Calculated properties

According to rSCAN, TiHfSr₂O₆ (space group Pmm2) (remark: doubtful) has a hole effective mass mh* harmonically averaged over directions of 1.289 m₀.
According to PET-OMat-S (machine-learned potential), RuSc₅N₆ (space group P-3m1) (remark: without LO-TO splitting) has a highest phonon wavenumber at q = 0 (without LO–TO splitting) of 621 cm⁻¹.
According to GGA-PBEsol, AlSc₃N₄ (space group P-43m) (+0.75% uniaxial deformation along [110]) has a volume per atom of 13 Å³ per atom.
At the PBEsol+SOC level, hexagonal Ag2O (space group P-3m1) (+3% biaxial strain in the (0001) plane) shows an electronic DOS in a window of about ±0.2 eV centered on the Fermi energy of 0.576 states/eV per atom and an average Fermi velocity of 4.019 10⁵ m/s.
According to GGA-PBE, HfTi3Si4 (space group Pm) (+1% biaxial strain in the (001) plane, other dimensions held) has an electronic DOS in a window of about ±0.2 eV centered on the Fermi energy of 0.290 states/eV per atom.
At the r²SCAN+rVV10 level, CsGeI2Br (space group Pmmm) shows a calculated band gap Eg of 1.6 eV.
At the LDA level, TaO2H (space group P4/mmm) (remark: doubtful: it includes the strain energy of another functional's geometry) shows a heat of formation of -2.1 eV per atom.
According to PBE+U, V₄La₂Sr₂O₁₁ (space group P1) has a lattice parameter a of 3.945 angstrom, a lattice parameter b of 8.116 angstrom and a c-axis length of 8.738 angstrom.
According to GGA-PBE, CaBaO₂ (space group P-6m2) has an electron effective mass m* of 0.66 m₀.
According to GGA-PBEsol, alpha-tungsten monoboride (space group I4₁/amd) (biaxially strained by -0.8% in the (001) plane) has an electronic DOS in a window of about ±0.2 eV centered on the Fermi energy of 0.298 states/eV per atom, an energy difference ΔE with respect to the unstrained lattice of 2.608 meV/atom and a mean biaxial stress (tension positive) of -5.056 GPa.
At the GGA-PBE level, InB₃P₄ (space group P-43m) (remark: doubtful) shows an arithmetic mean of the Voigt and Reuss shear moduli of 69.96 GPa, a VRH Young's modulus of 175.2 GPa, a stiffness matrix element C11 of 199.3 GPa, a stiffness matrix element C12 of 76.95 GPa, a stiffness matrix element C44 of 76.51 GPa and a Poisson's ratio (Hill) of 0.252.
According to GGA-PBE, Zn₅MgO₆ (space group P3m1) (biaxially strained by -1% in the (0001) plane) has a volume per atom of 12 Å³ per atom.